Simulation summary

RuCo2NiSi8 (P4/mmm), +2% biaxial strain in the (001) plane | DFT (r2SCAN) | average volume per atom: 13.3 Å^3/atom
Al3InTe4 (No. 121) | PET-OMat-S (machine-learned potential) (remark: doubtful: the cell and its end members may not have kept one structure) | mixing energy relative to InTe and AlTe in the I4/mcm structure: 89.95 meV atom⁻¹
TiNb3B4 (Cm) | SevenNet-l3i5 (machine-learned potential) | bulk modulus B: 231 GPa
YNi2Cu4 (I4/mmm) | SevenNet-l3i5 (machine-learned potential) | frequency of the lowest Γ-point optical mode (negative values denote imaginary frequencies): 95.11 cm-1
YCuSnSe2S (No. 9) | CAM-B3LYP | calculated band-gap energy: 4.53 eV
BaCa3S4 (No. 123), at 2 gigapascals | DFT (PBEsol) | frequency of the lowest Γ-point optical mode (negative values denote imaginary frequencies): 59.01 cm-1
InGa2Al2P5 (I-4m2), on the lattice of InGa2Al2As5 | hybrid DFT (HSE06) | calculated band-gap energy: 1.81 eV
Ti5Zn (No. 123) | DFT (PBEsol) (remark: without LO-TO splitting) | ω_max(Γ): 248 cm-1